Computed values

[r²SCAN on r²SCAN+rVV10 geometries] a-HfO₂ with F coverage of 6.7 nm⁻², surface Hf atom (bonded to 7 O, and to Cl of the adsorbate; 3.8 Å below the adsorbate-free surface's top heavy atom) beside intact adsorbed BCl3, coverage = 0.84/nm2 (remark: one small patch, and a learned potential made the glass; the surface is metastable, as it has a lower form): Bader charge of Hf (ground state) = 2.65 e, Bader charge of Hf (with the core hole, counting its charge) = 2.76 e